First-principles data

Compound & Theory & Remark & Forward barrier from the local minimum just before the transition state [eV] & Reverse barrier from the local minimum just after the transition state [eV] \\
\hline
cleavage of adsorbed C2H4 into adsorbed CH2CH and H on RuAl(110) & non-spin-polarized r2SCAN+rVV10//rev-vdW-DF2 in VASP & the same calculation in rev-vdW-DF2 missed its lab check; these minima needn't be the lowest & 0.255 & 0.576 \\
the reaction Ni(cyclo[CCHCHCHCH])(CH2CHCH2)* → Ni(CH2CHCH2)* + cyclo[CCHCHCHCH]* on NiAl(100) & non-spin-polarized r2SCAN+rVV10//rev-vdW-DF2 in VASP & the same calculation in rev-vdW-DF2 missed its lab check; these minima needn't be the lowest & 0.238 & 0.266 \\